Task: estimate the DD-PBE0 on HSE06 geometries result for As replacing N adjacent to Mn replacing Ga in hexagonal gallium(III) nitride (charge 0, spin 2, about C3v symmetry, nucleus: Ga with 3 N at 1.93 to 1.94 Å and 1 As at 2.30 Å, 3.86 Å from the atom with the most spin, mean of 3 alike) (remark: the isotropic part lacks core polarization).
Answer: isotropic hyperfine parameter a(⁶⁹Ga) 9.88 MHz and Ga-69 dipolar hyperfine constant A_dip (A∥ = A_iso + 2A_dip) 0.86 MHz

Task: estimate the r2SCAN on HSE06 geometries result for N on P's site next to Si on Ga's site in zinc-blende GaP in F-43m (charge 0, spin 1/2, about Cs symmetry, nucleus: Ga with 4 P at 2.35 to 2.42 Å, 4.08 Å from the atom with the most spin) (remark: probably depends on the cell's size; rough, as it's sensitive to the k-mesh; the isotropic part lacks core polarization; in a test radical the isotropic part was over 25% off the all-electron value).
Answer: isotropic hyperfine parameter a(⁶⁹Ga) 76.3 MHz and Ga-69 dipolar hyperfine constant A_dip (A∥ = A_iso + 2A_dip) 2.72 MHz

Q: What does DD-PBE0 on HSE06 geometries give for a W interstitial in zinc-blende gallium(III) arsenide in No. 216 (charge +1, spin 1/2, about C3v symmetry, nucleus: Ga with 4 As at 2.44 to 2.46 Å, 4.73 Å from the atom with the most spin, mean of 3 alike) (remark: the isotropic part lacks core polarization)?
A: The isotropic hyperfine parameter a(⁶⁹Ga) is 23.6 MHz and the Ga-69 dipolar hyperfine constant A_dip (A∥ = A_iso + 2A_dip) is 1.59 MHz.

Q: What does hybrid DFT (HSE06) give for Br replacing O in monoclinic gallium(III) oxide (charge +2, spin 1/2, on the O site with 3 Ga at a mean 1.91 Å, about C1 symmetry, nucleus: Ga with 5 O at 1.90 to 2.07 Å and 1 Br at 2.49 Å, 3.83 Å from the atom with the most spin) (remark: this charge is never the stable one; the isotropic part lacks core polarization)?
A: The isotropic hyperfine parameter a(⁶⁹Ga) is -9.22 MHz and the Ga-69 dipolar hyperfine constant A_dip (A∥ = A_iso + 2A_dip) is 0.27 MHz.